r2SCAN+rVV10 predicts that CsCl-type TlBr in Pm-3m has a highest phonon at Γ with LO-TO splitting of 114 cm⁻¹ and a LO phonon at Γ of 114 cm⁻¹. As measured, it has a zone-centre LO phonon of 101 cm⁻¹ (infrared reflectivity oscillator fit).